Within r2SCAN meta-GGA, an O atom (bonded to 2 In and 2 Zn; to 3 In and 1 Zn without the defect; 3.54 Å from the defect) at interstitial H (charge -1; as a hydroxyl; nearest metals In at 2.5 Å, In at 2.6 Å, In at 2.6 Å, In at 2.8 Å and In at 2.9 Å) in amorphous In-Zn mixed oxide with a molar In-to-Zn ratio of 5:1 (remark: not checked against measurements; a learned potential made the glass; it may ionize in a larger cell; metals trap two of the electrons, and in HSE06 such forms are almost never as stable as charge +1; without the cell's charged background, about 0.2 eV higher per unit of positive charge; with the core hole its sign may differ) is found to have an initial-state chemical shift of the O 1s binding energy from its mean in the defect-free film of -0.29 eV and an O 1s binding energy shift without final-state effects, relative to the same atom in the absence of the defect of -0.11 eV. A Zn atom (bonded to 4 O; 3.22 Å from the defect) at an O vacancy (charge +2; the missing O was bonded to 2 In and 2 Zn; nearest metals Zn at 2.1 Å, Zn at 2.5 Å, In at 2.5 Å, Zn at 2.9 Å and In at 2.9 Å) in amorphous In-Zn mixed oxide with a molar In-to-Zn ratio of 1:3 was studied in r2SCAN meta-GGA (remark: such values missed their lab check; a learned potential made the glass; includes a lasting rearrangement of the glass), where its QCC C_Q for Zn-67 equals -15.6 MHz and its EFG asymmetry parameter η equals 0.75. Within G0W0@r²SCAN + r²SCAN relaxation energies, Er on Be's site in wurtzite BeO (space group P63mc) (remark: an unsure finite-size correction; a charge may not be stable; the host's gap may be too narrow; the carriers probably lie mostly on the host's atoms; not converged with the cell's size; not checked against measurements; 4f levels left out) is found to have a (2−/3−) thermodynamic transition level above the valence band edge of 9.80 eV. gaseous InCl(OEt) (name: chloro(ethoxo)indium) was studied in G0W0@ωB97X-D3(BJ)//ωB97X-D3(BJ) (remark: not checked against measurements), where its electron binding energy of occupied level 1, numbered downward from the highest with degenerate levels taken together equals 8.7 eV, its electron binding energy of occupied level 2, numbered downward from the highest with degenerate levels taken together equals 10.2 eV, its electron binding energy of occupied level 3, numbered downward from the highest with degenerate levels taken together equals 10.3 eV, its electron binding energy of occupied level 4, numbered downward from the highest with degenerate levels taken together equals 11.2 eV, its electron binding energy of occupied level 5, numbered downward from the highest with degenerate levels taken together equals 11.3 eV and its electron binding energy of occupied level 6, numbered downward from the highest with degenerate levels taken together equals 11.3 eV. Within GGA-PBEsol, the band of the rock of CH2 bonded to C and Zn (one mode per cell) at the reacting site after the step O-SiMe3* + ZnEt2 → O-ZnEt* + SiMe3Et (earlier: SiMe3(NMe2) binds at O-H and loses NMe2 as HNMe2) on α-Al$_{2}$O$_{3}$(0001) (hydroxylated, bridging OH: 15.3 nm⁻²) (supercell cross-section 1.4 nm²) (remark: such values missed their lab check in r2SCAN+rVV10; another conformer than in r2SCAN+rVV10; the product may have lower forms) is found to have a vibrational frequency in the harmonic approximation of 615 cm^-1. a shorted thin-film capacitor of wurtzite-structured Al$_{0.67}$Sc$_{0.33}$N(0001) with Rh-terminated RhAl(001) as top and bottom electrodes (8 cation planes thick, ordered alloy with zigzag chains of the rarer cation, CsCl-type RhAl strained to fit the film, abrupt single-domain model, polarized from bottom to top, with one N moved from the film's outermost layer into the electrode at the bottom interface, one per 83 Å², neutral cell, planes counted from the interface that the polarization points away from) was studied in r²SCAN+rVV10 (remark: not checked against measurements; the electrode is strained by up to 5.3%), where its N(E$_{F}$) in cation plane 1 equals 0.030 per eV per cation, its N(E$_{F}$) in cation plane 2 equals 0.0040 per eV per cation, its N(E$_{F}$) in cation plane 3 equals 0.00044 per eV per cation, its N(E$_{F}$) in cation plane 4 equals 0.00012 per eV per cation, its N(E$_{F}$) in cation plane 5 equals 0.00036 per eV per cation and its N(E$_{F}$) in cation plane 6 equals 0.0018 per eV per cation. A Zn atom occupying a Si lattice site in 4H-SiC (space group #186) (at the h site of Si, total magnetic moment 1 μ_B for q = -1 and 0 μ_B for q = -2) was studied in DD-r²SCAN, where its configuration-coordinate difference ΔQ between the q = -1 and q = -2 equilibrium geometries equals 1.04 amu^½ Å and its maximum ionic displacement between the -1 and -2 charge states equals 0.10 Å. An ordered monolayer of the phosphonic acid C2H7O3P (R-PO(OH)2 → RPO3H* + ½ H2, R = ethyl) on clean RuAl(110) (surface density 3.99 molecules per nm², 1 in each cell) was studied in r²SCAN+rVV10 on rev-vdW-DF2 geometries (remark: this kind of calculation missed its lab check; r2SCAN+rVV10's magnetism here may be an artefact; such changes were mostly too negative), where its work function change upon coating equals -1.18 eV. An ordered monolayer of the phosphonic acid C4H11O3P (R-PO(OH)2 → RPO3H* + H*, R = butyl, H* on a surface anion) on bare GaN(10-10) (3.04 molecules per nm², 1 per cell) was studied in rev-vdW-DF2 (remark: this kind of calculation missed its lab check; such changes were mostly too negative; protons moved, so the layer isn't quite the equation's product), where its coating-induced vacuum level shift without band bending equals 0.44 eV. Within r²SCAN ΔSCF, a H interstitial neighboring a Te atom occupying an As lattice site in B3 AlAs (charge 0, atom: Te with 4 Al at 2.66 to 3.13 Å, part of the defect) (remark: such values missed their lab check, which had only other elements; one k-point can split like atoms by about 0.3 eV) is found to have a Te 3d binding energy minus that of tellurium substituting for arsenic in charge state +1 of -0.72 eV, an initial-state contribution to the Te 3d core-level shift relative to substitutional Te on the As site in charge state +1 of -0.72 eV and a core-hole screening contribution to the Te 3d binding-energy shift with respect to substitutional Te_As with charge +1 of 0.00 eV. Within r2SCAN meta-GGA, Ga on Hf's site next to N on O's site in HfZrO4 (space group Pc) (polar orthorhombic phase, Hf and Zr in alternate (001) planes, charge +1, at a 3-fold site of O, C1 symmetry) is found to have a d(N–O) at the defect of 1.390 Å and a total magnetic moment (spin contribution) of 1 μB. Within optB86b-vdW on r²SCAN geometries, vacancy-mediated migration of Pt in hexagonal MoP (space group #187) (occupying the Mo lattice site, associated with a missing Mo atom) (remark: not checked against measurements; a structure wasn't relaxed in its final electronic state; a saddle isn't fully relaxed; an upper bound; activation energies built on it missed their lab check) is found to have a migration barrier within the (001) plane of 3.75 eV, an upper bound on the barrier to 3D long-range migration, E$_{m}$ of 5.33 eV and an energy of the highest solute–vacancy exchange transition state above the lowest-energy solute–vacancy pair of 0.66 eV. Within r²SCAN-D4/SMD//B3LYP-D4, the aqueous oxidation of the Ge-H bond of Ge(SiH3)2(OH)-H (a cluster model of SiGe) by H2O2 (3 further explicit waters, etchant at 1 mol/L, an alternative to the lowest path found, one-step oxidation) (remark: this method missed its lab check; ωB97M-V's barriers for Ge and SiGe are far above those from measured etch rates) is found to have an effective activation Gibbs energy at 25 °C (maximum rise above the lowest preceding minimum, reactants included) of 77.3 kJ mol⁻¹. gaseous Me2NNH2 (name: 1,1-dimethylhydrazine) was studied in G0W0@ωB97X-D3(BJ)//ωB97X-D3(BJ), where its electron binding energy of occupied level 7, numbered downward from the highest with degenerate levels taken together equals 15.7 eV, its electron binding energy of occupied level 8, numbered downward from the highest with degenerate levels taken together equals 16.7 eV and its electron binding energy of occupied level 9, numbered downward from the highest with degenerate levels taken together equals 17.3 eV. Within r²SCAN+rVV10, one Br atom on suspended monolayer hexagonal BN with a tetravacancy of one B and its three bonded neighbours (remark: not checked against measurements; roughly relaxed, and needn't be a minimum or a saddle) is found to have an energy of the atom held in the neck of the largest channel, relative to the free atom of 1.32 eV. Within LAK on r²SCAN geometries, an In atom (bonded to 6 O; to 5 O without the defect; 3.97 Å from the defect) at an O vacancy holding two H (charge 0; as two H on metals; the missing O was bonded to 2 Ga and 1 Zn; nearest metals Zn at 1.7 Å, Ga at 1.9 Å, Ga at 2.1 Å, Ga at 3.1 Å and Zn at 3.3 Å) in a-InGaZnO (In:Ga:Zn = 1:2:1) (remark: such values missed their lab check, which had only other elements; a learned potential made the glass) is found to have a ¹¹⁵In nuclear quadrupole coupling constant (C_Q) of 236 MHz. Within r²SCAN+rVV10, a neutral Se atom on As's site in clean GaAs(110) (1.35 nm² cell) is found to have a net atomic charge of Se from Bader analysis, top layer of -0.77 e, a Bader partial charge on selenium in the 2nd atomic layer of -0.81 e, a q(Se) from Bader partitioning, layer 3 of -0.82 e, a Bader atomic charge of Se in the fourth atomic layer from the surface of -0.81 e and a Bader charge of Se in the sixth atomic layer of -0.81 e. The band of the C-H stretch of CH bonded to two C and Pt (the higher in wavenumber of 2 such; 3 modes per cell) at the reacting site after the step Pt(MeCp)Me3 → Pt(MeCp)Me2* + Me* on Ru(0001) covered by a quarter monolayer of hcp-hollow O in a (2×2) structure (supercell cross-section 1.0 nm²) was studied in GGA-PBEsol (remark: not checked against measurements; the product may have lower forms), where its out-of-plane IR intensity per cell equals 2.1 km/mol. Within r2SCAN meta-GGA, a Mg atom occupying a Zr lattice site in monoclinic ZrO$_{2}$ (charge 0, C1 symmetry, local vibrational mode: the only one, mainly a stretch of O-O) (remark: its lab check passed, but had no case like this) is found to have a Δω$_{harm}$ (¹⁶O → ¹⁸O at the defect O) of -24.8 cm^-1 and a Δω$_{harm}$ (¹⁶O → ¹⁸O, one O at 1.49 Å from the defect O) of -23.3 cm^-1. Sr on Hf's site next to a vacancy of O in monoclinic HfO2 (space group P21/c) (on the O site with 3 Hf neighbours at a mean 2.08 Å, net spin 1 μB at charge +1 and 0 μB at charge 0) was studied in DD-r²SCAN (remark: one charge is never the lowest (negative U); from an extrapolated curve; such values missed their lab check), where its relaxation energy in charge state +1, from the equilibrium geometry of charge state 0 equals 1.16 eV and its Huang–Rhys factor on the q = +1 potential energy surface, starting from the q = 0 structure equals 33. the (V_O + S) complex near the interface of a HfO$_{2}$/SiO$_{2}$ stack on a Si(001) substrate (0.1 Å into amorphous SiO$_{2}$ from interface 1, the upper Si(001) face against SiO$_{2}$) was studied in r2SCAN meta-GGA (remark: one site in one model; includes a wider rearrangement of the stack; not checked against measurements), where its passivation reaction energy (negative if exothermic) exchanging atoms with orthorhombic S8 (Fermi level at mid-gap of Si) equals -0.94 eV and its ΔE$_{r}$ of passivation by H$_{2}$S releasing H$_{2}$ (ΔE$_{r}$ < 0 exothermic), E$_{F}$ = midgap of Si equals -0.66 eV. Within PBEsol on r²SCAN+rVV10 geometries, a free-standing rutile (P42/mnm) SnO$_{2}$(110) slab with 4 cation layers ((2×1) surface cell of 43 Å², 2 NH$_{3}$ adsorbed per side) (remark: not checked against measurements) is found to have a γ$_{surf}$ (mean of both faces, relative to the crystal and free NH3 at 0 K) of -0.04 J/m², an energy relative to bulk rutile (P42/mnm) and isolated NH$_{3}$ at 0 K of -14.3 meV per cation and a reaction energy per NH$_{3}$ taken up by the bare film (negative if exothermic) of -1.582 eV. Co on Ta's site next to a vacancy of Ta in Ta (space group Im-3m) (in the lowest form on its migration path) was studied in RPBE, where its local magnetic moment on the solute atom equals 0.0 μB and its ΔM$_{tot}$ (defective minus pristine cell) equals 0.0 μB. Within LAK on r²SCAN geometries, an O atom (bonded to 2 In and 2 Zn; 3.30 Å from the defect) at an O vacancy (charge 0; the missing O was bonded to 3 In; nearest metals In at 1.3 Å, In at 1.7 Å, In at 3.4 Å, Zn at 3.5 Å and In at 3.5 Å) in amorphous In-Zn mixed oxide with a molar In-to-Zn ratio of 2:1 (remark: such values missed their lab check; a learned potential made the glass; the structure isn't a minimum in HSE06; it may ionize in a larger cell; includes a lasting rearrangement of the glass) is found to have an electric quadrupole coupling constant C_Q of the O-17 nucleus of -2.26 MHz.